DFT results

Task: estimate the PBE result for ScRu2Al (space group Fm-3m).
Answer: magnetic moment 0.0 μB per atom

Q: What does r2SCAN+rVV10 give for Na2CaBi2O5 (space group P1)?
A: The magnetic moment is 0.0 μB per atom.

Q: What does r2SCAN+D4 give for arsenolite (As4O6)?
A: The magnetic moment is 0.0 μB per atom.

Q: What does PBE give for Ta5ReB4 (space group P4/m)?
A: The magnetic moment is 0.0 μB per atom.

Task: estimate the r2SCAN+rVV10 result for Ba3(O2)F4 (space group C2/m).
Answer: magnetic moment 0.0 μB per atom

Task: estimate the r2SCAN+rVV10 result for KPtAs (space group P213).
Answer: magnetic moment 0.0 μB per atom

Q: What does r2SCAN+rVV10 give for LiAuO2 (space group C2/m)?
A: The magnetic moment is 0.0 μB per atom.

Q: What does r2SCAN give for Ti7W (space group P-1)?
A: The magnetic moment is 0.0 μB per atom.

Q: What does r2SCAN+U give for MnSbO4 (space group P21/c) (remark: the magnetic order is undecided)?
A: The magnetic moment is 0.7 μB per atom.

Q: What does r2SCAN+rVV10 give for K2P4S11 (space group P1)?
A: The magnetic moment is 0.0 μB per atom.

Q: What does PBE give for La2GaGe2 (space group Cmcm)?
A: The magnetic moment is 0.0 μB per atom.

Task: estimate the r2SCAN+rVV10 result for PbSnSe2 (space group R3m).
Answer: magnetic moment 0.0 μB per atom

Task: estimate the r2SCAN result for MgS2 (space group Pa-3).
Answer: magnetic moment 0.0 μB per atom

Task: estimate the r2SCAN+U result for Cs12Fe2Mo4O21 (space group P1).
Answer: magnetic moment 0.0 μB per atom

Q: What does HSEsol give for Cs2Pd3Se5 (space group R-3m)?
A: The magnetic moment is 0.0 μB per atom.

Q: What does r2SCAN+rVV10 give for Rb5NaSe3 (space group Imm2)?
A: The magnetic moment is 0.0 μB per atom.

Task: estimate the r2SCAN+rVV10 result for CuTaNbS4 (space group P3m1).
Answer: magnetic moment 0.0 μB per atom

Q: What does r2SCAN+rVV10 give for Na2BeGe3 (space group Pmm2)?
A: The magnetic moment is 0.0 μB per atom.

Task: estimate the r2SCAN result for BaCdSn (space group P-62m).
Answer: magnetic moment 0.0 μB per atom

Task: estimate the r2SCAN+U result for Pb2NiMnO6 (space group R3).
Answer: magnetic moment 0.5 μB per atom

Q: What does r2SCAN+U give for MgVO3 (space group Cmcm)?
A: The magnetic moment is 0.0 μB per atom.

Q: What does PBE give for Li4V2O7 (space group C2/m)?
A: The magnetic moment is 0.0 μB per atom.

Q: What does r2SCAN+rVV10 give for Hf3Zr2PtSb3 (space group P63/mcm)?
A: The magnetic moment is 0.0 μB per atom.

Q: What does r2SCAN give for MnFeSn4 (space group P4/nbm)?
A: The magnetic moment is 0.0 μB per atom.

Task: estimate the r2SCAN result for KNaGe2H6 (space group Cm).
Answer: magnetic moment 0.0 μB per atom

Task: estimate the r2SCAN result for Sr3Al2Si3 (space group P-62m).
Answer: magnetic moment 0.0 μB per atom

Task: estimate the r2SCAN result for Na4Bi2HgO8 (space group P2).
Answer: magnetic moment 0.0 μB per atom

Task: estimate the r2SCAN+rVV10 result for CsCl5 (space group I4/mmm).
Answer: magnetic moment 0.0 μB per atom

Task: estimate the r2SCAN+rVV10 result for BiSnI2 (space group R-3m).
Answer: magnetic moment 0.0 μB per atom

Q: What does r2SCAN+rVV10 give for Rb2CuHgBr6 (space group P1)?
A: The magnetic moment is 0.0 μB per atom.

Q: What does r2SCAN+rVV10 give for Rb2CuGaBr6 (space group I4/m)?
A: The magnetic moment is 0.0 μB per atom.

Task: estimate the PBE result for AlVO3 (space group C2/m).
Answer: magnetic moment 0.4 μB per atom